First-principles data

Q: What does r2SCAN+U give for NiHfCl6 (R-3)?
A: The percentage of the positive CTE contribution offset by negative-Grüneisen modes at 300 K (r2SCAN+U) is 0.0 %, the CLTE along the lowest-expansion direction (300 K, r2SCAN+U) is 13.6 ppm/°C and the maximum directional thermal expansion coefficient at 300 K (r2SCAN+U) is 24.8 ppm/°C.

Task: estimate the r2SCAN+U result for NaNiInF6 (sodium nickel indium fluoride) (P312, No. 149).
Answer: percentage of the positive CTE contribution offset by negative-Grüneisen modes at 300 K (r2SCAN+U) 2 %